DFT results

Within rev-vdW-DF2, the band of the antisymmetric C-H stretch of CH2 bonded to C and Si (mixed with the antisymmetric C-H stretch of CH2 bonded to two C; one mode per cell) at the reacting site after the step O-H* + O-Si(nPr)Cl2* → (O)2Si(nPr)Cl* + HCl (earlier: Si(nPr)Cl3 binds at O-H and loses Cl as HCl) on amorphous SiO2 with 4.1 OH per nm² (1.5 nm² cell) (remark: such values missed their lab check in r2SCAN+rVV10; one small patch, and a learned potential made the glass; the product may have lower forms) is found to have a harmonic wavenumber of 2955 cm-1.

The band of the Si-Cl stretch of Cl bonded to Si (mixed with the motion of the slab's own bonds; one mode per cell) at the reacting site after the step SiCl4(g) → SiCl3* + Cl* (at two bonded surface atoms (bare Si and bare Si)) on Si(110) with adsorbed H covering the rest of the surface (1.3 nm² cell) was studied in r2SCAN+rVV10 (remark: the product may have lower forms), where its harmonic wavenumber equals 510 cm-1 and its harmonic wavenumber with D in place of H equals 520 cm-1.

Within r2SCAN+rVV10, a gain peak (mostly the antisymmetric C-H stretch of CH3 bonded to N) in the infrared difference spectrum (after less before, reacting groups only, field normal to the surface, 20 cm-1 line width) of the step Ge-H* + Hf(NMe2)4 → Ge-Hf(NMe2)3* + HNMe2 on fully H-covered Ge(111) surface (one terminal H per first-layer Ge) (1.2 nm² cell) (remark: the product may have lower forms) is found to have a harmonic wavenumber of 2995 cm-1.

A P–Be defect pair (P(In)–Be(In)) in InP (charge 0, Cs symmetry, local vibrational mode: the 3rd highest of 13 found about its light atoms) was studied in HSE06 at r2SCAN's lattice (remark: further local modes may be missing), where its harmonic wavenumber (64-site cell, one k-point) equals 407 cm-1.

The band of the wag of CH2 bonded to N and Ru (mixed with the rock of CH3 bonded to N; one mode per cell) at the reacting site after the step NMe2* → MeN=CH2* + H* (earlier: NMe2 is adsorbed alone) on bare Ru(0001) (1.0 nm² cell) was studied in rev-vdW-DF2 (remark: such values missed their lab check in r2SCAN+rVV10; the product may have lower forms), where its harmonic wavenumber equals 1034 cm-1.

Within HSE06 at r2SCAN's lattice, a F–O defect pair (F(i)–O(F)) in fluorite CaF2 (charge 0, C3v symmetry, local vibrational mode: the only one found about its light atoms, mainly a stretch of F-O) (remark: the ground state's spin is unsure; the defect has a further local mode, which wasn't calculated) is found to have a harmonic wavenumber of 957 cm-1.

The band of the O-H stretch of OH bonded to Al and In (one mode per cell) at the reacting site after the step O-H* + AlMe3 → O-AlMe2* + CH4 on InGaZnO4 (amorphous, surface OH: 6.9 nm⁻²) (1.2 nm² cell) was studied in r2SCAN+rVV10 (remark: such values missed their lab check in r2SCAN+rVV10; one small patch, and a learned potential made the glass; the product may have lower forms), where its harmonic wavenumber equals 3839 cm-1, its anharmonic wavenumber (Morse estimate) equals 3653 cm-1 and its harmonic wavenumber with D in place of H equals 2796 cm-1.

Si on Hf's site next to Si on Hf's site in HfO2 (space group Pca21) (charge -2, C1 symmetry, local vibrational mode: the 2nd highest of 7) was studied in PBEsol at r2SCAN's lattice (remark: its lab check passed, but had no case like this), where its harmonic wavenumber equals 893 cm-1.

Within PBEsol, the band of the O-H stretch of hydrogen-bonded OH bonded to two Al (2 modes per cell) at the reacting site before the step O-H* + (O)2MoF4* → (O)3MoF3* + HF (earlier: MoF6 binds at O-H and loses F as HF, then the grafted group loses F as HF to another O-H) on hydroxylated α-Al2O3(0001) (15.3 bridging OH/nm²) (1.4 nm² cell) (remark: such values missed their lab check in r2SCAN+rVV10) is found to have a harmonic wavenumber (intensity-weighted mean) of 3444 cm-1.

Within r²SCAN, a N–Al defect pair (N(O)–Al(Zr)) in ordered Hf0.5Zr0.5O2 (space group Pc, #7) (polar orthorhombic phase, Hf and Zr in alternate (001) planes, charge +1, at a 3-fold site of O, C1 symmetry, local vibrational mode: the only one, mainly a stretch of O-N) (remark: its lab check passed, but had no case like this) is found to have a harmonic wavenumber of 919 cm-1, a harmonic wavenumber (¹⁵N in place of ¹⁴N at the defect's N) of 904 cm-1 and a harmonic wavenumber (¹⁸O in place of ¹⁶O at an O 1.43 Å from the defect's N) of 894 cm-1.

Within rev-vdW-DF2, the band of the Mo-N stretch of N bonded to Mo and Si (mixed with the Si-N stretch of N bonded to Mo and Si; twist of NH2 bonded to two Si; one mode per cell) at the reacting site before the step N-MoCl4* + NH3 → N-MoCl3(NH2)* + HCl (earlier: MoCl5 binds at N-H and loses Cl as HCl; one surface proton had also moved) on β-Si3N4(0001) with 6.0 NH2 and 6.0 NH per nm² (1.5 nm² cell) (remark: such values missed their lab check in r2SCAN+rVV10) is found to have a harmonic wavenumber of 1058 cm-1.

A S–Fe defect pair (S(N)–Fe(Ga)) in GaN (charge 0, Cs symmetry, local vibrational mode: the 2nd highest of 3, in a phonon gap) was studied in RPBE at r2SCAN's lattice (remark: its lab check passed, but had no case like this), where its harmonic wavenumber equals 398 cm-1.